Calculated properties

compound, functional, remark, result
SnSe doped to 10^20.37 cm⁻³ with sodium and grown at 670 °C with the anion chemical potential a fraction 1 of the way from the anion-poor to the anion-rich limit, VASP (PBEsol with hybrid band edges), -, log10 of the hole concentration in cm⁻³ 20.37; thermal ionisation energy of the acceptor 0.00163 eV; log₁₀(compensating charge density/cm⁻³) 17.51; chemical potential excess over saturation -0.00951 eV
"Si with 5% Ge, doped with 10^19.55 cm⁻³ Ga, grown at 575 °C", our DFT code (r2SCAN), -, log10 of the hole concentration in cm⁻³ 19.55; chemical potential excess over saturation 0.0434 eV
4H polytype of SiC containing 10^17 Al dopant atoms/cm³ after growth at 2200 °C with anion share 1, VASP (PBEsol with hybrid band edges), -, log10 of the hole concentration in cm⁻³ 15.14; log₁₀(compensating charge density/cm⁻³) 15.02; chemical potential excess over saturation -2.25 eV
"4H-SiC, doped with 10^17.5 cm⁻³ Al and 10^17.2 cm⁻³ Sn, grown at 1950 °C with anion share 1", our DFT code (r2SCAN), -, log10 of the hole concentration in cm⁻³ 17.09; log₁₀(compensating charge density/cm⁻³) 12.62; common logarithm of the solubility per cubic centimeter 20.42; chemical potential excess over saturation 0.0458 eV
GaAs doped to 10^16.7 cm⁻³ with magnesium and grown at 520 °C with the anion chemical potential a fraction 0.6 of the way from the anion-poor to the anion-rich limit, our DFT code (r2SCAN), -, log10 of the hole concentration in cm⁻³ 16.69; thermal ionisation energy of the acceptor 0.0208 eV; chemical potential excess over saturation -0.547 eV
"ZnTe:P (5% CdTe, [P] = 10^19.9 cm⁻³, growth temperature 1000 °C, anion share 0.4)", VASP (PBEsol), -, log10 of the hole concentration in cm⁻³ 19.90; log₁₀(compensating charge density/cm⁻³) 15.05; chemical potential excess over saturation -0.163 eV
"cubic BN crystal with 10^18.7 beryllium atoms per cubic centimeter, grown at a temperature of 1700 °C and an anion share of 1", our DFT code (r2SCAN), -, log10 of the hole concentration in cm⁻³ 18.01; chemical potential excess over saturation -0.854 eV
"InAs with 47% GaAs, doped with 10^18.5 cm⁻³ Zn, grown at 600 °C with anion share 0.6 and 10^−1 bar of hydrogen, annealed at 400 °C", VASP (PBEsol with hybrid band edges), -, log10 of the hole concentration in cm⁻³ 18.50; log₁₀(compensating charge density/cm⁻³) 15.01; chemical potential excess over saturation -0.372 eV
WS2 doped to 10^20 cm⁻³ with niobium and grown at 900 °C with the anion chemical potential a fraction 0.4 of the way from the anion-poor to the anion-rich limit, VASP (PBEsol with hybrid band edges), -, log10 of the hole concentration in cm⁻³ 18.94; thermal ionisation energy of the acceptor 0.186 eV; common logarithm of the solubility per cubic centimeter 20.28; chemical potential excess over saturation -0.169 eV
"CuGaO2:Mg ([Mg] = 10^18.5 cm⁻³, growth temperature 500 °C, anion share 0.8, Cu share 0.5)", VASP (PBEsol), -, log10 of the hole concentration in cm⁻³ 18.80
"SnS doped to 10^18 cm⁻³ with sodium, grown at 500 °C in 10^−2.5 bar of hydrogen with the anion chemical potential a fraction 1 of the way from the anion-poor to the anion-rich limit, and subsequently annealed at 275 °C", VASP (PBEsol), "hydrogen from H2 or its compound with the anion, whichever gives it the lower chemical potential", log10 of the hole concentration in cm⁻³ 19.70; thermal ionisation energy of the acceptor 0.00140 eV; chemical potential excess over saturation -0.565 eV
"diamond (C), doped with 10^17.4 cm⁻³ B, grown at 830 °C", "HSE (25% exact exchange, 33% in cubic BN) defect energies in mass action", -, log10 of the hole concentration in cm⁻³ 15.74; common logarithm of the solubility per cubic centimeter 17.25; chemical potential excess over saturation 0.0619 eV